Calculated properties

gaseous In(MeCp)Me, name: methyl(methylcyclopentadienyl)indium by G0W0@ωB97X-D3(BJ)//ωB97X-D3(BJ) (remark: not checked against measurements) → BE of occupied level 13 (levels counted from the highest, degeneracies grouped) 14.5 eV, BE of occupied level 14 (levels counted from the highest, degeneracies grouped) 16.4 eV, BE of occupied level 15 (levels counted from the highest, degeneracies grouped) 17.3 eV, BE of occupied level 16 (levels counted from the highest, degeneracies grouped) 17.7 eV, BE of occupied level 17 (levels counted from the highest, degeneracies grouped) 21.0 eV, BE of occupied level 18 (levels counted from the highest, degeneracies grouped) 21.3 eV
amorphous InGaZnO_x (In/Ga/Zn molar ratio 2/3/1), O atom (bonded to 2 In and 2 Ga; 3.27 Å from the defect) at an O vacancy (charge +2; the missing O was bonded to 1 In and 2 Ga; nearest metals Ga at 2.3 Å, Ga at 2.4 Å, In at 2.6 Å, Zn at 2.8 Å and Ga at 3.1 Å) by r2SCAN (remark: not checked against measurements; a learned potential made the glass; includes a lasting rearrangement of the glass; without the cell's charged background, about 0.2 eV higher per unit of positive charge; with the core hole its sign may differ) → initial-state ΔBE(O 1s) vs. the O mean in the defect-free film 0.14 eV, defect-induced initial-state shift in the O 1s binding energy of the same atom 0.06 eV
RhSi (space group Pnma, #62), La on the Si site by PBEsol on r2SCAN geometries (remark: not checked against measurements; may not be converged with the cell's size) → dissolution energy of La with elemental bulk La and Si as reference states 3.20 eV
a Ga dangling bond (backed by two As and one O) near the interface of Al2O3 on cation-terminated In0.5Ga0.5As(001), 0.5 Å into the In0.5Ga0.5As from interface 1, the upper cation-terminated (001) face of In0.5Ga0.5As against Al2O3, total charge 0, reaction: Ga-H + H2O → Ga-OH + H2 by HSE06 (remark: one path at one site in one model; not checked against measurements) → E_IS − [E(neutral passivated site) + E(H2O, gas)] -0.14 eV, TS energy vs. isolated neutral passivated site + H2O(g) 1.04 eV
the reaction AlCl2* → AlCl* + Cl* on Al/Cu-terminated η2-CuAl(001) (axes b < c < a) by harmonic transition-state theory on optB88-vdW//rev-vdW-DF2 (remark: the same calculation in rev-vdW-DF2 missed its lab check on barriers) → 200 °C forward rate constant, log10(k/s⁻¹) 10.1, 300 °C forward rate constant, log10(k/s⁻¹) 10.6, 400 °C forward rate constant, log10(k/s⁻¹) 11.1, log10 of the reverse rate coefficient in s⁻¹ per surface site at 300 °C, for unit coverages of the reacting species 9.5
gaseous HfF(NMe2), name: (dimethylamido)fluorohafnium by G0W0@ωB97X-D3(BJ)//ωB97X-D3(BJ) (remark: not checked against measurements) → BE of occupied level 13 (levels counted from the highest, degeneracies grouped) 27.8 eV, BE of occupied level 14 (levels counted from the highest, degeneracies grouped) 34.7 eV
antimony in place of an tantalum atom in amorphous Ta50N32O18, site-averaged by PBEsol on r2SCAN geometries (remark: not checked against measurements; a learned potential made the glass; other atoms move most in some hops; only 2 sites gave a value; sites were chosen for an easy hop of the host's atom) → vacancy exchange barrier with a neighboring Ta vacancy 1.29 eV
an O vacancy with added 2 H near the interface of SiO2 on the polar faces of GaN, 2.5 Å into the amorphous SiO2 from interface 1, the Ga face, (0001), of GaN against SiO2 by HISS (remark: one site in one model; the defect moves or rebonds away from this site; not checked against measurements) → passivation energy ΔE_pass w.r.t. molecular H2 at E_F − E_VBM = E_g/2 in GaN (< 0 if exothermic) -1.23 eV
pristine RuAl(110), ordered monolayer of the sulfonic acid C6H6O3S (R-SO3H → RSO3* + ½ H2, R = phenyl) by optB88-vdW on rev-vdW-DF2 geometries (remark: not checked against measurements; r2SCAN+rVV10's magnetism here may be an artefact; a small difference, which magnifies errors; at one density or more, a ring has leant over, and binds through its carbons) → reaction energy per additional molecule as coverage goes from 3.19 to 3.99 nm⁻² (negative if favourable) -2.7 eV
reorganized amorphous Si3N4 network with fluorine and NH present, one impact of a neutral 5 eV O atom, at normal incidence onto a 0 K slab, aimed 0.1 Å from the highest Si, flight line 0.69 Å from F (0.6 Å above the top) and 0.10 Å from Si (0.8 Å below the top), depth below the top host atom, heights above it negative by r2SCAN molecular dynamics (remark: the total energy wasn't well conserved; one trajectory, not a mean; a learned potential made the glass) → projectile KE after 1.2 fs 5.02 eV, projectile KE after 9.3 fs 4.96 eV, projectile KE after 17.4 fs 3.79 eV, projectile KE after 29.9 fs 1.72 eV, projectile KE after 44.9 fs 1.67 eV, projectile KE after 56.9 fs 2.88 eV
phosphosilicate glass (PSG) with P:Si = 1:8 (Si32P4O74 model), reaction P-O + HBr → P-Br + H-O of one molecule with one P-O bond, product of attack on P with 4 O ligands, at one bond of length 1.6 Å selected for a low TS, leaving O attached to 2 P at 133° relative to the bond by r2SCAN+rVV10 (remark: the glass is a bond-switching model) → attacked-P Bader charge 3.30 e, Bader charge of the leaving oxygen -1.47 e, AIM charge on the bromine atom from the reactant molecule -0.33 e, partial charge (Bader) on the transferred H 0.69 e
calcium-doped GaAs (F-43m) with a dopant concentration of 3.4×10²⁰ atoms/cm³ (1.56% of the gallium replaced), neutral dopants on a regular lattice, r2SCAN cell of the dopant-free crystal, SOC off by TASK on r2SCAN geometries (remark: not checked against measurements) → energy difference between the valence band edge and the Fermi level (E_v − E_F) 0.112 eV, E_C − E_F 1.632 eV
S substituting for Si at the coincidence interface of tetragonal MoSi2(110) with Ti-terminated TiN(111), substituting on the most compressed Si site, one solute atom per 0.71 nm², matched at 4:9 surface cells, rotated by 0.1°, TiN strained by 0.9% and 0.6% by r2SCAN (remark: not checked against measurements; an idealized interface, with no sites tried inside the TiN) → bulk-to-segregation-site energy difference for the solute, substitutional in bulk MoSi2 as reference (negative = exothermic segregation) -1.08 eV
amorphous Al2O3 with 7.2 OH per nm², O atom (bonded to C and Hf; O-C 1.42 Å, O-Hf 1.94 Å) of intact adsorbed Hf(OtBu)4, coverage 0.45 per nm² by r2SCAN+rVV10 (remark: one small patch, and a learned potential made the glass; the surface is metastable, as it has a lower form; partly dissociated, with a bond stretched by over 18%; a bond of the surface opens) → Δz above the uppermost heavy atom of the adsorbate-free surface 2.4 Å
the reaction CH3CH2OH* → CH2CH2OH* + H* on Ir(111) precovered with 7.8 CO per nm², 1.03 nm² cell by RPBE//rev-vdW-DF2 (remark: not checked against measurements; the layer rearranges into a higher form than its reference, and a lower one may exist) → energy change of the surface reaction, each species adsorbed on its own 1.00 eV
free-standing (001) slab of polar orthorhombic (Pca21) ZrO2 with 6 cation layers, polar direction c, 1×2 lateral cell, positive face capped with 2 OH⁻ and negative face with 2 H⁺, 2 La atoms on the Zr sublattice and 1 vacant O site per 53 Å² cell, dopants confined to the outermost cation layer of the negative-polarity face by PBEsol on r2SCAN+rVV10 geometries (remark: the same calculation in r2SCAN+rVV10 missed its lab check; the doped film is only metastable with the dopants in the middle; includes a rearrangement of a face with the dopants in the middle) → E_seg(La) relative to mid-slab sites (negative if the segregated site is preferred) -0.682 eV per La
gas-phase ligand exchange MoHCp(CO)3 + SiH3N(CH3)2 → Mo(N(CH3)2)Cp(CO)3 + SiH4 by transition-state theory with Eckart tunneling on PBE0-D3(BJ)//ωB97X-D3(BJ) (remark: not checked against measurements; part of the path wasn't followed, so the barrier may be higher) → log₁₀ of the rate coefficient in cm³ molecule⁻¹ s⁻¹ at 100 °C in the high-pressure limit -49.9, log₁₀ of the rate coefficient in cm³ molecule⁻¹ s⁻¹ at 200 °C in the high-pressure limit -42.8, log₁₀ of the rate coefficient in cm³ molecule⁻¹ s⁻¹ at 300 °C in the high-pressure limit -38.2, log₁₀ of the rate coefficient in cm³ molecule⁻¹ s⁻¹ at 400 °C in the high-pressure limit -34.9
AlN, defect pair of a N monovacancy and Li on the Al site, charge 0, spin 1/2, about Cs symmetry, nucleus: Al with 3 N at 1.84 to 1.85 Å, with the most spin, mean of 2 alike by r2SCAN on HSE06 geometries (remark: the isotropic part lacks core polarization) → isotropic ²⁷Al HFCC 104 MHz, ²⁷Al dipolar hyperfine coupling b (A_∥ = a_iso + 2b) 15.4 MHz
GaN, defect pair of an interstitial F atom and S on the N site, q = 0, point group Cs by PBEsol at r2SCAN's lattice → ⟨d(F–Ga)⟩ over 2 Ga neighbors of the defect F 1.998 Å
gaseous IrCp(CO)(thf), name: carbonyl(cyclopentadienyl)(tetrahydrofuran)iridium by ωB97M-V//ωB97X-D3(BJ) → Ir 5d character of the excess-electron orbital in the fragmented anion 53 %, C 2p character of the excess-electron orbital in the fragmented anion 37 %, O 2p character of the excess-electron orbital in the fragmented anion 7 %, RMS orbital radius r_rms of the additional electron in the fragmented negative ion 1.9 Å
initially bare Nb(110), after adsorbing 26.1 F per nm², removal of one surface atom as NbF3(g), 0.92 nm² cell by RPBE//r2SCAN+rVV10 (remark: not checked against measurements; a rebuilt layer, which a real surface needn't reach; an upper bound) → minimum removal energy over the sites sampled, any ligands coming from the surface 4.16 eV
splitting of adsorbed SiH3CH3 into adsorbed SiH2CH3 and one hydrogen adatom on Si-terminated NiSi2(111) with silicon predeposited at an areal density of 15.6 atoms/nm², simulation cell of 1.15 nm² in the surface plane by optB88-vdW//rev-vdW-DF2 (remark: the same calculation in rev-vdW-DF2 missed its lab check on clean surfaces' barriers) → forward activation barrier from the adsorbed reactant 0.86 eV, E_a,app (from the gas-phase reactant) 0.56 eV, change in apparent activation energy relative to the clean surface, both measured from the gas phase 0.09 eV
hydroxylated α-cristobalite SiO2(101) surface with a single-silanol density of 4.9 OH/nm², etch step (*O)2(*S)SiF + HF(g) + NH3(g) → (*O)(*S)SiF2 + *OH + NH3(g) (HF breaking the Si-O back bond, with NH3 as the proton's relay; S in place of one of the site's O neighbours), lateral cell area of 1.63 nm² by ωB97M-V//r2SCAN+rVV10 with a CCSD(T) cluster correction (remark: r2SCAN+rVV10 missed its lab check on barriers; a better way to the gas may need less; a higher saddle may lie on the way; the saddle covers only a later part of the step) → overall barrier including desorption (largest rise from any state to a later one) 1.54 eV
reaction in which H2O2 oxidizes the Si-Si bond of the silicon model cluster Si(SiH3)(OH)2-SiH3 in water, without additional explicit water molecules, one-step (concerted) oxidation, etchant at 1 M by LC-ωPBE-D3(BJ)/SMD//B3LYP-D4 (remark: this method missed its lab check) → Gibbs free energy of association of the separated reactants into the reactant complex at 25 °C 23.8 kJ/mol, relative Gibbs energy of the TS referenced to separated reactants (2 Si-O bonds formed, Si-Si bond broken, O-O bond broken, H transferred, 25 °C) 162.7 kJ/mol, Gibbs free energy change from the separated reactants to the product complex at 25 °C -526.6 kJ/mol